When a (110)-oriented Al2Ni2PtRu surface [P4mm] (slab thickness = 3.9 Å) is calculated with PBEsol, the vacuum work function is 4.9 eV.

When a (0001)-oriented Ni2IrSc4 surface [R-3m] (slab thickness = 7.2 Å) is calculated with PBEsol, the vacuum work function is 2.7 eV.

When a (0001)-oriented Ni3Pt3Mo surface [P63/m] (slab thickness = 10.7 Å) is calculated with vdW-DF2, the vacuum work function is 5.6 eV.

When the (100) surface of TaNbIn [I4mm] (6.9 Å film) is calculated with r2SCAN, the vacuum work function is 3.5 eV.

When a (001)-oriented RuMgO4 surface [P2/c] (slab thickness = 5.0 Å) is calculated with BEEF-vdW, the vacuum work function is 5.9 eV.

When a (110)-oriented slab of CuPdHf (thickness t ≈ 7 Å) is calculated with r2SCAN, the vacuum work function is 4.3 eV.

When a (110)-oriented Zn5PdPt4 surface [P4/mmm] (slab thickness = 6.0 Å) is calculated with r²SCAN+SOC, the vacuum work function is 4.8 eV.

We ran r2SCAN on a (110)-oriented Cu2PdPt surface [Fm-3m] (slab thickness = 10.5 Å) and found that its vacuum work function is 5.2 eV.

We ran PBEsol on a nanosheet of InSb2Se (remark: doubtful) and found that its vacuum work function is 5.3 eV.

When the (100) surface of BaAg2GaSn [P4/nmm] (4.7 Å film) is calculated with r2SCAN, the vacuum work function is 3.3 eV.

When a (101)-oriented In4Sc4Y5 surface [I4/m] (slab thickness = 13.2 Å) is calculated with HSE06, the vacuum work function is 3.2 eV.

We ran r2SCAN on a (110)-oriented AgZrHf surface [P4/mmm] (slab thickness = 6.8 Å) and found that its vacuum work function is 3.8 eV.

We ran WC on the (100) surface of RhPt2Zn [I4/mmm] (5.8 Å film) and found that its vacuum work function is 5.2 eV.

When a (001)-oriented Nb10Ti surface [C2/m] (slab thickness = 12.3 Å) is calculated with HISS, the vacuum work function is 3.6 eV.

We ran r2SCAN on the (10-11) surface of Ba3Sr2In4 [P-3m1] (9.2 Å film) and found that its vacuum work function is 2.7 eV.

We ran LDA on a (110)-oriented InZnY2 surface [Fm-3m] (slab thickness = 5.1 Å) and found that its vacuum work function is 3.7 eV.